Computed values

Cs$_{4}$RuO$_{4}$ (space group No. 12) was studied in r2SCAN+rVV10, where its ∂E$_{g}$/∂p equals 4.6 meV/GPa, its calculated band gap volume deformation potential equals -0.14 eV, its calculated slope of the minimum direct gap vs. ln(V/V$_{0}$) equals -0.37 eV, its d ln μ/d ln V of the magnetic moment μ equals 0.08 and its bulk modulus under hydrostatic loading equals 30.3 GPa.
Within DFT-r2SCAN, Cd$_{5}$OS$_{4}$ (space group No. 119) is found to have a ∂E$_{g}$/∂p of 42.6 meV/GPa, a calculated band gap volume deformation potential of -2.82 eV, a calculated slope of the minimum direct gap vs. ln(V/V$_{0}$) of -2.82 eV and a bulk modulus under hydrostatic loading of 66.1 GPa.
Within DFT-r2SCAN, ZrO2 (space group Pnma) is found to have a ∂E$_{g}$/∂p of 13.3 meV/GPa, a calculated band gap volume deformation potential of -2.24 eV, a calculated slope of the minimum direct gap vs. ln(V/V$_{0}$) of -0.53 eV and a bulk modulus under hydrostatic loading of 168 GPa. As measured, it has a bulk modulus of 316 GPa (OII).
ZnCN3H6I3 (space group P1) was studied in r2SCAN+rVV10, where its ∂E$_{g}$/∂p equals 26.9 meV/GPa, its calculated band gap volume deformation potential equals -0.32 eV, its calculated slope of the minimum direct gap vs. ln(V/V$_{0}$) equals -0.22 eV and its bulk modulus under hydrostatic loading equals 11.9 GPa.
Within r2SCAN+rVV10, C$_{14}$H$_{14}$MnN$_{2}$O$_{5}$S$_{2}$ (space group No. 15) is found to have a ∂E$_{g}$/∂p of -131 meV/GPa, a calculated band gap volume deformation potential of 2.31 eV, a calculated slope of the minimum direct gap vs. ln(V/V$_{0}$) of 1.76 eV, a d ln μ/d ln V of the magnetic moment μ of -0.01 and a bulk modulus under hydrostatic loading of 17.6 GPa.
Within r2SCAN+U, Li$_{2}$BaMnV$_{2}$O$_{8}$ (space group No. 147) is found to have a ∂E$_{g}$/∂p of -63.8 meV/GPa, a calculated band gap volume deformation potential of 5.34 eV, a calculated slope of the minimum direct gap vs. ln(V/V$_{0}$) of 5.38 eV, a d ln μ/d ln V of the magnetic moment μ of 0.06 and a bulk modulus under hydrostatic loading of 83.7 GPa.
Within DFT-r2SCAN, Ag$_{2}$MgF$_{8}$ (space group No. 14) is found to have a ∂E$_{g}$/∂p of -54.2 meV/GPa, a calculated band gap volume deformation potential of 1.70 eV, a calculated slope of the minimum direct gap vs. ln(V/V$_{0}$) of 1.65 eV and a bulk modulus under hydrostatic loading of 31.3 GPa.
Within DFT-r2SCAN, Ag$_{4}$HgGe$_{2}$S$_{7}$ (space group No. 9) is found to have a ∂E$_{g}$/∂p of 42.5 meV/GPa, a calculated band gap volume deformation potential of -2.14 eV, a calculated slope of the minimum direct gap vs. ln(V/V$_{0}$) of -2.90 eV and a bulk modulus under hydrostatic loading of 50.2 GPa.
Within DFT-r2SCAN, CoAs2 (space group P21/c) is found to have a ∂E$_{g}$/∂p of -1.6 meV/GPa, a calculated band gap volume deformation potential of 0.23 eV, a calculated slope of the minimum direct gap vs. ln(V/V$_{0}$) of 0.56 eV and a bulk modulus under hydrostatic loading of 140 GPa.
Pd(AsF6)2 (space group P-1) was studied in r2SCAN+rVV10, where its ∂E$_{g}$/∂p equals 17.0 meV/GPa, its calculated band gap volume deformation potential equals -0.47 eV, its calculated slope of the minimum direct gap vs. ln(V/V$_{0}$) equals -0.52 eV, its d ln μ/d ln V of the magnetic moment μ equals -0.03 and its bulk modulus under hydrostatic loading equals 27.4 GPa.
Within r2SCAN+rVV10, lead cyanamide (PbCN$_{2}$) (space group No. 62) is found to have a ∂E$_{g}$/∂p of -24.5 meV/GPa, a calculated band gap volume deformation potential of 0.94 eV, a calculated slope of the minimum direct gap vs. ln(V/V$_{0}$) of -0.33 eV and a bulk modulus under hydrostatic loading of 38.3 GPa.
C$_{9}$H$_{7}$FeO$_{4}$ (space group No. 2) was studied in r2SCAN+rVV10, where its ∂E$_{g}$/∂p equals 11.3 meV/GPa, its calculated band gap volume deformation potential equals -0.18 eV, its calculated slope of the minimum direct gap vs. ln(V/V$_{0}$) equals -0.28 eV and its bulk modulus under hydrostatic loading equals 16.0 GPa.
Within DFT-r2SCAN, CaB$_{2}$S$_{3}$O$_{13}$ (space group No. 11) is found to have a ∂E$_{g}$/∂p of 106 meV/GPa, a calculated band gap volume deformation potential of -4.14 eV, a calculated slope of the minimum direct gap vs. ln(V/V$_{0}$) of -4.57 eV and a bulk modulus under hydrostatic loading of 39.1 GPa.
Ba$_{2}$Cu$_{3}$F$_{12}$ (space group No. 2) was studied in DFT-r2SCAN, where its ∂E$_{g}$/∂p equals -7.6 meV/GPa, its calculated band gap volume deformation potential equals 0.47 eV, its calculated slope of the minimum direct gap vs. ln(V/V$_{0}$) equals 0.51 eV, its d ln μ/d ln V of the magnetic moment μ equals -0.04 and its bulk modulus under hydrostatic loading equals 61.5 GPa.
Ni$_{2}$FeAsO$_{6}$ (space group No. 146) was studied in r2SCAN+U, where its ∂E$_{g}$/∂p equals 1.4 meV/GPa, its calculated band gap volume deformation potential equals -0.30 eV, its calculated slope of the minimum direct gap vs. ln(V/V$_{0}$) equals -0.28 eV, its d ln μ/d ln V of the magnetic moment μ equals 0.06 and its bulk modulus under hydrostatic loading equals 206 GPa.
Within DFT-r2SCAN, lead dioxide (PbO$_{2}$) (space group No. 12) is found to have a ∂E$_{g}$/∂p of 39.0 meV/GPa, a calculated band gap volume deformation potential of -1.59 eV, a calculated slope of the minimum direct gap vs. ln(V/V$_{0}$) of 1.17 eV and a bulk modulus under hydrostatic loading of 40.7 GPa. In experiments on PbO2 (P42/mnm), the bulk modulus is 170 GPa.